Computed values

Compound, Space group, Case, Method, Remark, net spin within the atom's Voronoi cell [electrons]
monoclinic hafnium oxide, "P21/c, #14", "tin-for-hafnium substitution next to a tungsten-for-hafnium substitution (Sn_Hf–W_Hf), charge +1, spin 1/2, about C1 symmetry, nucleus: Sn with 6 O at 2.02 to 2.17 Å, part of the defect, 3.65 Å from the atom with the most spin", DD-PBE0 on HSE06 geometries, -, 0.002
4H-silicon carbide, "P63mc, #186", "aluminum-for-silicon substitution next to a beryllium-for-silicon substitution (Al_Si–Be_Si), 4H polytype, charge -1, spin 1, on the hexagonal site of Si and the hexagonal site of Si, about C1 symmetry, nucleus: C with 3 Si at 1.86 to 1.87 Å, with the most spin", r²SCAN on HSE06 geometries, the ground state is unsure, 0.478